First-principles data

DFT-r2SCAN gives the iron rhodium zinc boride Fe₂Rh₅ZnB₂ [#127] an iron site moment of 3.51 μB and a boron site moment of -0.04 μB.